GeSbTe3 (R3m), -2.4% uniaxial strain along [1-100]
functional: rVV10
lowest Γ-point phonon frequency excluding acoustic modes (imaginary reported as negative): 32.88 cm^-1

InAs (indium arsenide) (P4/nmm, no. 129)
functional: rev-vdW-DF2
lowest Γ-point phonon frequency excluding acoustic modes (imaginary reported as negative): 63.08 cm^-1

ordered Na$_{0.5}$Li$_{1.5}$BF$_5$ (C2/m, no. 12)
functional: r²SCAN
lowest Γ-point phonon frequency excluding acoustic modes (imaginary reported as negative): 51.29 cm^-1

Hf$_2$TaNi intermetallic (P4/mmm, no. 123)
functional: r²SCAN
lowest Γ-point phonon frequency excluding acoustic modes (imaginary reported as negative): 86.52 cm^-1

BaPtSi$_3$ (barium platinum silicide) (I4mm, no. 107)
functional: HSE
lowest Γ-point phonon frequency excluding acoustic modes (imaginary reported as negative): 119.9 cm^-1

LaBrClI (Pm, no. 6), +1.12% [100]/[010] shear strain
functional: GGA-PBEsol
lowest Γ-point phonon frequency excluding acoustic modes (imaginary reported as negative): 62.48 cm^-1

PtTe$_2$ (platinum telluride) (Pnnm, no. 58)
functional: PET-OMat-S (machine-learned potential)
lowest Γ-point phonon frequency excluding acoustic modes (imaginary reported as negative): 38.85 cm^-1

Zr6InSi (Pm-3)
functional: SevenNet-l3i5 (machine-learned potential)
lowest Γ-point phonon frequency excluding acoustic modes (imaginary reported as negative): 90.72 cm^-1